First-principles data

Compound & Space group & Case & Theory & Remark & Result \\
\hline
(0001) ordered W₀.₇₅Mo₀.₂₅S₂ surface & P6̄m2 & top layer S, then Mo, from the bulk band edges & HSE06 & - & ionization potential 5.53 eV \\
(1 0 0) Heusler-type Mn₃Si surface & - & top layer 2 Mn, then MnSi and, on the other side, top layer MnSi, then 2 Mn & r²SCAN & - & surface energy averaged over both terminations 1.74 J/m²; mean direction-averaged surface stress (tensile positive) 2.9 N/m \\
SrSi7P10 & P1 & La on Sr's site & r2SCAN with HSE06 band edges & - & trap level E_t − E_v (1+/0) 1.33 eV; donor ionization energy (1+/0) 0.03 eV \\
UTiSe₄ & P2/m & - & r2SCAN+rVV10 & - & E_exf 18.7 meV/Å^2; energy of exfoliation 80 meV/atom; N(E_F) of the monolayer 0.42 per eV per atom; single-layer work function Φ 5.36 eV \\
Sr2GaTaO6 & I4/m & (001) surface, ending in GaTaO4 over Sr2O2 and, on the other side, ending in Sr2O2 over GaTaO4 & r²SCAN & - & surface energy averaged over both terminations 1.33 J/m²; occupied surface-state energy relative to the VBM 0.86 eV; mean direction-averaged surface stress (tensile positive) 2.5 N/m \\
inverse spinel NiAl₂O₄ & P4₁22 & neutral nickel monovacancy (VNi), μ_Ni at the Ni-rich limit & r2SCAN+U & - & ΔE_f 4.54 eV \\
LaZnSbO & P4/nmm & La on Zn's site & HSE06 & - & trap level E_t − E_v (1+/0) 0.58 eV; donor ionization energy (1+/0) 0.00 eV \\
(1 0 1) GeTe surface & Pnma & top layer Ge, then Ge & r2SCAN+rVV10 & - & surface relaxation Δz of the outer Ge atoms (relative to the slab center, outward positive) -0.80 Å \\
ordered Cd₀.₂₅Zn₀.₇₅O & Pmn2₁ & nitrogen-on-oxygen substitution (NO), 2a site at (0, 0.16, 0.58) & HSE06 & further charges may be stable & acceptor ionization energy (0/1-) 1.36 eV; trap depth E_c − E_t (0/1-) 0.63 eV \\
LaPt2In & P63/mmc & (0001) surface, ending in half a plane of Pt over In and, on the other side, ending in half a plane of Pt over La & r²SCAN & - & surface energy averaged over both terminations 1.08 J/m²; mean direction-averaged surface stress (tensile positive) 1.2 N/m \\
MoTe₂ & P6₃mc & - & r2SCAN+rVV10 & - & E_exf 20.8 meV/Å^2; energy of exfoliation 76 meV/atom; exfoliation energy E_exf referenced to a more stable stacking sequence 22.5 meV/Å^2; monolayer IP 5.08 eV \\
(1 0 0) Ba₂SnS₄ surface & Ama2 & top layer half a layer of Ba, then S & r2SCAN+rVV10 & - & E_surf 0.54 J/m² \\